Simulation summary

Ba8Cu3Au3Zn2 (P1) was studied in PET-OMat-S (machine-learned potential), where its Debye temperature from elastic wave velocities equals 130.6 K.

Pd3TeSSe4 (P3m1) (+1% biaxial strain in the (0001) plane) was studied in r²SCAN+D3(BJ), where its average volume per atom equals 20.1 A^3/atom.

Within PET-MAD-S 1.6 (machine-learned potential), Be8HfTa3 (Fmmm, no. 69) is found to have an average volume per atom of 11.6 A^3/atom.

MgB2SiN4 (I-42m, no. 121) was studied in PBEsol, where its ε(0) equals 10.9.

NbMnC (P-62m, no. 189) was studied in LDA (remark: doubtful: it includes the strain energy of another functional's geometry), where its ΔE_f equals -0.35 eV/atom.

Within PBEsol, Hf2In2C (R-3m, no. 166) is found to have a lattice constant a of 3.300 Å, a lattice constant c of 30.20 Å, a mass density of 10.47 g/cm³ and an avg. NN distance r_NN of 2.466 Å.

Within GFN1-xTB (tight binding), GeSi3 (P-4m2) is found to have an average volume per atom of 22.5 A^3/atom.

Within r2SCAN, CoAu4Ni2Cu (P4mm, no. 99) (remark: doubtful) is found to have a lowest Γ-point phonon frequency excluding acoustic modes (imaginary reported as negative) of 45.16 cm-1.

Within LDA, Fe3GeO4 (I-42m, no. 121) (under an applied pressure of 6 GPa) (remark: not the ground state) is found to have a net magnetic moment μ of 1.50 μ_B/atom.

Within r2SCAN, HfW3N2 (P4mm, no. 99) is found to have an elastic modulus C33 of 545.6 GPa, an elastic modulus C44 of 147.4 GPa, a polycrystalline Poisson's ratio ν (Hill average) of 0.271, an isotropic aggregate V_P of 5.722 km s⁻¹, a S-wave velocity of the polycrystalline material of 3.206 km s⁻¹ and a Debye temperature from elastic wave velocities of 456.9 K.

Within r2SCAN, Na4Co7O16 (P21, no. 4) is found to have a mean first-shell distance at the Na site of 2.223 Å.

Within r2SCAN, Ba2SrPbS4 (P2/m) is found to have a bulk modulus B of 49 GPa.